Formula & Space group & Theory & E$_{f}$ [eV/atom] & experimental value \\
\hline
TmCo2ScO6 & Pmc21 & DFT (PBE) & -2.3 & - \\
NbMnSi & P$\bar{6}$2m, no. 189 & DFT (r2SCAN) & -0.6 & - \\
Ir$_{2}$B & Fm$\bar{3}$m, no. 225 & DFT (r2SCAN) & 0.1 & - \\
LiTi2N3 & C2/m & DFT (r2SCAN) & -1.6 & - \\
Si$_{3}$I$_{3}$Cl$_{5}$ & P1, no. 1 & r2SCAN+D4 & -0.8 & - \\
RaSr2WO6 & R3m & DFT (r2SCAN) & -2.9 & - \\
CaCoRh$_{2}$B$_{2}$ & Cmmm, no. 65 & DFT (r2SCAN) & -0.5 & - \\
As$_{2}$O$_{3}$ & Fdd2, no. 43 & r2SCAN+rVV10 & -1.3 & As2O3 (claudetite, P21/c): formation enthalpy = -156.16 kcal/mol (298 K) \\
Ti$_{3}$CoB$_{2}$ & Amm2, no. 38 & DFT (r2SCAN) & -0.7 & - \\
Ta2Ni3Si & P63/mmc & DFT (PBEsol) & -0.5 & - \\
Lu2MgZrO6 & P21/c & hybrid DFT (HSE06) & -3.4 & - \\
RbRhHg$_{4}$ & P4/mmm, no. 123 & DFT (r2SCAN) & 0.0 & - \\